Calculated properties

Sn₄CuPd₂ [R3̄m], at a pressure of 4 GPa by r2SCAN → relative change in volume ΔV/V_0 -3.844 %
InBN2 [P-4m2], at 4.5 GPa by r2SCAN → relative change in volume ΔV/V_0 -1.945 %
AlB₄P₃As₂ [R3m], at a pressure of 3 GPa by r2SCAN → relative change in volume ΔV/V_0 -2.172 %
ordered Cs₀.₅Na₀.₅MgAs₀.₇₅P₀.₂₅ [I4mm], at a pressure of 8 GPa by r2SCAN → relative change in volume ΔV/V_0 -19.58 %
Ru₂HfB₂ [I4/mmm], at a pressure of 4 GPa by r2SCAN → relative change in volume ΔV/V_0 -1.499 %
ordered Mg₀.₅Zn₀.₅O [I4₁/amd], at a pressure of 2.5 GPa by r2SCAN → relative change in volume ΔV/V_0 -1.367 %
Zr₃SSe₅ [P3m1], at a pressure of 2 GPa by r2SCAN+D3(BJ) → relative change in volume ΔV/V_0 -5.197 %
alpha-krypton difluoride [I4/mmm], at a pressure of 6 GPa by HSE06+D3 → relative change in volume ΔV/V_0 -24.09 %
ordered GeAs₀.₂₅P₀.₇₅ [I4mm], at a pressure of 3 GPa by r2SCAN → relative change in volume ΔV/V_0 -3.365 %
AlB₂N₃ [P4̄m2], at a pressure of 4.5 GPa by HSE06 → relative change in volume ΔV/V_0 -1.360 %
LaKO₂ [R3̄m], at a pressure of 5 GPa by PBEsol → relative change in volume ΔV/V_0 -6.181 %
Al₃PtLa₂ [R3̄m], at a pressure of 2 GPa by r2SCAN → relative change in volume ΔV/V_0 -2.158 %
ordered Mg₀.₂Hg₀.₆Zn₀.₂Te [R3m], at a pressure of 6 GPa by r2SCAN → relative change in volume ΔV/V_0 -10.65 %
AlCd₃ScO₆ [R3m], at a pressure of 4 GPa by HSE06 → relative change in volume ΔV/V_0 -2.709 %
Ru₅CoTa₂ [I4/mmm], at a pressure of 6 GPa by r2SCAN → relative change in volume ΔV/V_0 -1.952 %
defect chalcopyrite cadmium indium telluride, at a pressure of 2 GPa by r2SCAN → relative change in volume ΔV/V_0 -6.404 %
AlSiS [R3̄m], at a pressure of 2 GPa by r2SCAN+D3(BJ) → relative change in volume ΔV/V_0 -4.032 %
RhMo₂Nb₂Ta [I4mm], at a pressure of 4 GPa by r2SCAN → relative change in volume ΔV/V_0 -1.671 %
thallium arsenic selenide [R3m], at a pressure of 1 GPa by HSE06 → relative change in volume ΔV/V_0 -5.632 %
Cr₂AgScO₈ [I4̄m2], at a pressure of 2.5 GPa by HSE06 → relative change in volume ΔV/V_0 -2.424 %
PbSn₄Se₅ [I4/m], at a pressure of 2 GPa by PBEsol → relative change in volume ΔV/V_0 -3.311 %
Cu2GaAlO4 [P-3m1], at 4 GPa by r2SCAN → relative change in volume ΔV/V_0 -2.195 %
ZrPt2S2Te4 [P3m1], at 1.5 GPa by r2SCAN+rVV10 → relative change in volume ΔV/V_0 -3.822 %
Ni₂KSe₂ [I4/mmm], at a pressure of 12 GPa by PBEsol → relative change in volume ΔV/V_0 -15.38 %